First-principles data

* orthorhombic Cd1 O6 Sn5 (Pmm2), neutral V_{O} center (site 4 of 4), 24-atom cell, from the pure elements: optB86b-vdW (remark: doubtful: it includes the strain energy of another functional's geometry) defect formation energy 3.30 eV
* trigonal Al1 As6 Ga5 (P3m1), neutral As_{Ga} center (site 5 of 5), 36-atom cell, from the pure elements: DFT-LDA (remark: doubtful: it includes the strain energy of another functional's geometry) defect formation energy 1.83 eV
* trigonal Al2 Ga1 In3 N6 (P3m1), neutral V_{N} center (site 2 of 6), 36-atom cell, from the pure elements: r2SCAN meta-GGA defect formation energy 4.10 eV
* NbMo2 (P-3m1), neutral Mo vacancy, 27-atom cell, Nb-rich: DFT (PBEsol) defect formation energy 3.72 eV
* body-centered tetragonal C, neutral F_{i} center, 32-atom cell, from the pure elements: SevenNet-l3i5 (machine-learned potential) defect formation energy 5.03 eV
* CuAl2-type CrSb2 (I4/mcm), neutral Sb vacancy, 24-atom cell, Cr-rich: DFT (PBEsol) defect formation energy 1.52 eV
* rhombohedral GeTe, neutral V_{Te} center, under +1.6% of biaxial strain in the (0001) plane, 32-atom cell, Ge-rich: SevenNet-0 (machine-learned potential) defect formation energy 1.72 eV
* orthorhombic Cr1 O3 (Ama2), neutral V_{O} center (site 1 of 3), 32-atom cell, O-rich: rVV10 defect formation energy 1.62 eV
* monoclinic Mo2 S5 Se3 W2 (Pm), neutral Mo_{W} center (next to 4 S and 2 Se), 24-atom cell, from the pure elements: rev-vdW-DF2 (remark: doubtful: it includes the strain energy of another functional's geometry) defect formation energy -0.27 eV
* trigonal S3 Se1 Sn1 Ti1 (P3m1), neutral V_{S} center (site 2 of 3), 24-atom cell, from the pure elements: rev-vdW-DF2 (remark: doubtful: it includes the strain energy of another functional's geometry) defect formation energy 1.41 eV
* orthorhombic Br2 Mo2 S1 (Cmcm), neutral Br_{S} center (6-fold site), 30-atom cell, from the pure elements: rVV10 defect formation energy 2.75 eV
* rhombohedral C2 Hf1 Zr1 (R-3m), neutral O_{i} center, 28-atom cell, from the pure elements: DFT (PBE) (remark: doubtful: it includes the strain energy of another functional's geometry) defect formation energy 1.39 eV
* matlockite-type BiOBr, neutral V_{Br} center, 24-atom cell, from the pure elements: DFT-LDA (remark: doubtful: it includes the strain energy of another functional's geometry) defect formation energy 3.16 eV
* triclinic Ge3 Si7 (P1), neutral V_{Ge} center (site 2 of 3), 30-atom cell, Ge-rich: PET-OMat-S (machine-learned potential) defect formation energy 3.04 eV
* γ-Si3N4 (Fd-3m), neutral N vacancy, 28-atom cell, Si-rich: DFT (PBE) defect formation energy 3.22 eV
* SrCdZnAs2 (P3m1), neutral As-on-Cd antisite, 45-atom cell, from the pure elements: DFT (PBEsol) (remark: doubtful) defect formation energy 1.61 eV
* trigonal Mo1 S2 Te2 W1 (P3m1), neutral Mo_{W} center, 24-atom cell, from the pure elements: SevenNet-0+D3(BJ) (machine-learned potential) defect formation energy -0.27 eV
* 1T-PtSe2 (P-3m1), neutral H_{i} center, under +1.5% of biaxial strain in the (0001) plane, 27-atom cell, Pt-rich: PBE+D3(BJ) defect formation energy 0.76 eV
* ScGa2Al3N6 (C2/m), neutral Sc-on-Ga antisite, 36-atom cell, from the pure elements: PET-OMat-S (machine-learned potential) defect formation energy -3.56 eV
* spinel FeCr2S4 (Fd-3m), neutral Cr vacancy, 28-atom cell, from the pure elements: DFT (PBEsol) defect formation energy 2.37 eV
* Nb5CN4 (I4/m), neutral Nb vacancy (next to 1 C and 5 N), 30-atom cell, from the pure elements: DFT (PBEsol) defect formation energy 1.31 eV
* vacancy-ordered double perovskite Rb2SnCl6, neutral V_{Sn} center, 36-atom cell, from the pure elements: DFT (PBEsol) (remark: doubtful: the run may have ended in a false, metastable or unconverged electronic or spin state) defect formation energy 8.51 eV
* tetragonal Cd1 S3 Zn2 (I-4m2), neutral O_{i} center, 30-atom cell, from the pure elements: DFT (PBE) (remark: doubtful: it includes the strain energy of another functional's geometry) defect formation energy 0.42 eV
* cubic P4 Si3 (I-43d), neutral V_{Si} center, 28-atom cell, Si-rich: PBE+D3 (remark: doubtful: it includes the strain energy of another functional's geometry) defect formation energy 0.88 eV